{"compound": "Zn2HgTe3", "space_group": "P1, No. 1", "system": "under uniaxial strain of -1.2% in the [001] direction", "method": "SevenNet-l3i5+D3(BJ) (machine-learned potential)", "E(ε) − E(0) [meV atom⁻¹]": 0.498, "uniaxial tensile stress (negative in compression) [GPa]": -0.489}
{"compound": "Mg3HgZnS5", "space_group": "R3m, No. 160", "system": "+0.5% biaxial strain parallel to (11-20)", "method": "SevenNet-l3i5 (machine-learned potential)", "E(ε) − E(0) [meV atom⁻¹]": 0.320, "half-trace of the in-plane stress tensor (compression negative) [GPa]": 0.441}